Computed values

| Formula | Space group | System | Method | Remark | Result |
|---|---|---|---|---|---|
| 4H-SiC | - | Be-for-Si substitution paired with an As-for-Si substitution, 4H polytype, charge 0, spin 1/2, on the hexagonal site of Si and the quasi-cubic site of Si, about C1 symmetry, nucleus: Si with 4 C at 1.86 to 1.90 Å, 1.86 Å from the atom with the most spin, the 3rd highest in isotropic coupling's size of 3 such | HSE06 | the isotropic part lacks core polarization | ²⁹Si principal hyperfine coupling constant (smallest in magnitude) 24.6 MHz; median-magnitude eigenvalue of A(²⁹Si) 24.7 MHz; ²⁹Si HF tensor principal value A<sub>ii</sub> (largest in magnitude) 26.3 MHz |
| bare Ru(0001) surface | - | surface Ru atom (bonded to 9 Ru, and to Ti of the adsorbate; level with the adsorbate-free surface's top heavy atom) beside intact adsorbed TiI4, surface coverage 0.99 nm⁻² | RPBE ΔSCF on r²SCAN+rVV10 geometries | its lab check passed, but had no case like this; partly dissociated, with a bond stretched by over 18%; at best metastable, as a reacted form is lower | BE(Ru 3d5/2) relative to the Fermi edge with single-line experimental calibration 279.66 eV; E<sub>B</sub>(Ru 3d5/2) − E<sub>B</sub>(substrate Ru 3d5/2) -0.34 eV |
| diamond-cubic Ge | Fd-3m | C on Ge's site next to N on Ge's site, at the measured lattice, charge 0, spin 1/2, about C3v symmetry, nucleus: Ge with 4 Ge at 2.45 Å, 5.78 Å from the atom with the most spin, mean of 3 alike | DD-PBE0 on HSE06 geometries | - | Voronoi spin population of the atom 0.014 electrons |
| the reaction TiF4(g) + 3/2 Si2H6(g) → TiSi2(s) + SiF4(g) + 9/2 H2(g) | - | - | CCSD(T) with measured sublimation enthalpies and rev-vdW-DF2's formation energy of the solid | - | enthalpy of reaction at 298 K -2.93 eV |